Formula & Space group & System & Method & Energy relative to the unstrained cell [meV/atom] & Mean in-plane stress, positive in tension [GPa] \\
\hline
In2GaAlN4 & P3m1 & +1.5% biaxial strain in the (11-20) plane, other dimensions held & GFN1-xTB (tight binding) & 4.033 & 2.800 \\
gallium aluminum arsenide Ga₅AlAs₆ & Cm & +0.5% biaxial strain parallel to (001) & GFN1-xTB (tight binding) & 0.345 & 0.466 \\
lanthanum lutetium tantalum oxide LaLuTa₂O₈ & C2 & -1% biaxial strain parallel to (001) & PET-OMat-S+D3(BJ) (machine-learned potential) & 1.655 & -2.171 \\
ordered In₀.₈Al₀.₂N & C2/m & +2% biaxial strain parallel to (001) & MACE-MPA-0+D3(BJ) (machine-learned potential) & 10.12 & 6.588 \\